Simulation summary

| formula | symmetry | system | functional | remark | result |
|---|---|---|---|---|---|
| H-adsorbed Ru(0001) (θ = 5.3 H/nm², initially adsorbate-free surface) | - | reaction H(g) → H(surface), 0.76 nm² cell | r²SCAN+rVV10 | this method missed its lab check | coverage-averaged reaction energy, 0 → this coverage -3.04 eV |
| reaction Br2* → 2 Br* on Al-terminated γ-TiAl(110) | - | - | harmonic transition-state theory on optB88-vdW//rev-vdW-DF2 | the same calculation in rev-vdW-DF2 missed its lab check on barriers; no saddle, as the path falls straight to the products; a reactant or product has no intact minimum | 300 °C reverse rate constant per site at unit coverages, log10(k/s⁻¹) 5.4 |
| zincblende ZnTe | - | N_{Te}-H_{i} pair, charge 0, C3v symmetry | PBEsol at r²SCAN's lattice | - | H-N bond distance at the defect in the 64-site cell with one k-point 1.036 Å |
| gas-phase reaction Ge(NiPr2)4 → GeH(NiPr2)3 + iPrN=CMe2 | - | - | transition-state theory on PBE0-D3(BJ) | not checked against measurements | log10 of the high-pressure-limit unimolecular rate constant k∞ in s⁻¹ at 200 °C -15.1; log10 of the high-pressure-limit unimolecular rate constant k∞ in s⁻¹ at 300 °C -10.1; log10 of the high-pressure-limit unimolecular rate constant k∞ in s⁻¹ at 400 °C -6.6 |
| c-BP | - | C_{i} defect | hybrid DFT (HSE06) | a lower state may be missing; this method missed its lab check | most positive thermodynamically stable charge state 1 e; lower limit of the stable charge states -1 e |
| reaction Ti(CH3)2(Cp)* → Ti(CH3)2* + (Cp)* on Si-terminated C49-TiSi2(021) (axes a < c < b) | - | - | r²SCAN+rVV10//rev-vdW-DF2 | this method puts whole depositions too far uphill; a bond is so stretched that an adsorbate may be little more than its pieces | ΔEr (each adsorbed species calculated separately) 0.44 eV |
| ZnO (hexagonal, P63mc) with 6.25% Sn occupancy on the Zn site (2.6×10²¹ cm⁻³) | - | periodic array of neutral dopants, at the undoped r2SCAN lattice, no spin-orbit coupling | LAK on r²SCAN geometries | not checked against measurements | theoretical mean energy of the in-gap impurity band above the valence band maximum 1.24 eV; theoretical energy of the in-gap impurity band bottom with respect to the valence band edge 0.41 eV; theoretical upper limit of the impurity-induced band of gap states above the valence band maximum (VBM) 1.50 eV; fractional occupation of the impurity band in the band gap 100 %; degree of localisation on Sn of the impurity band in the gap 26 %; weight of the in-gap impurity band on the neighbors of Sn 50 % |
| cubic Cu | No. 225 | free-standing 0.25 nm thick (110) film, 2 atomic layers | RPBE on rescaled r²SCAN geometries | this method missed its lab check on elements' work functions | workfunction ϕ 4.09 eV |
| ligand-exchange pathway from WCl6 + SiH2I2 to WCl5I + SiH2ClI in the gas phase | - | - | ωB97X-D3(BJ) | - | r(W–Cl) of the reacting bond in the first reactant 2.27 Å; Mayer bond order of the reacting W-Cl bond in the first reactant 1.17; Hirshfeld partial charge on the W atom of the first reactant 0.57 e; length of the reacting Si–I bond in the second reactant 2.41 Å; Si–I Mayer bond order in the second reactant (reacting bond) 1.18; Hirshfeld charge at the Si center of the second reactant 0.24 e |
| 4-layer MoSe2 with AbA BaB AbA BaB stacking | - | sites lettered from the bottom, anions in capitals | HSE06 on r²SCAN+rVV10 geometries | not checked against measurements | theoretical energy gap 1.53 eV |
| diamond cubic Si | No. 227 | Se_{Si}-Se_{Si} pair, charge 0, atom: Si with 3 Si at 2.32 to 2.34 Å and 1 Se at 2.41 Å, 2.4 Å from the defect | r²SCAN ΔSCF | such values missed their lab check; one k-point can split like atoms by about 0.3 eV; the frozen core may make Si's shifts 10 to 20% too large; less sure, as charge may have moved towards the hole | EB(Si 2p) − EB(Si 2p, perfect crystal) 0.29 eV; final-state contribution to the Si 2p core-level shift relative to the perfect crystal -0.35 eV |
| hydroxylated β-Ga2O3 substrate, (010) face, OH site density 5.8 nm^-2 (terminal) and 5.8 nm^-2 (bridging) | - | reaction O-H* + Hf(NEtMe)4 → O-Hf(NEtMe)3* + HNEtMe (first ligand exchange), 1.37 nm² cell | r²SCAN+rVV10 | - | Bader charge of the reacting O atom at the transition state -1.33 e; Bader charge of the reacting H atom at the transition state 0.57 e; Bader charge of the reacting Hf atom at the transition state 2.46 e; Bader charge of the reacting N atom at the transition state -1.25 e |